First-principles data

## LaAgGa₂ [R3̄m]
vdW-DF2 results
ΔHf: -0.41 eV atom⁻¹